First-principles data

compound; theory; computed least direct gap [eV]; experiment
zinc-blende LiBr; HSE06; 6.23; LiBr (NaCl structure, Fm-3m): band gap = 7.6 eV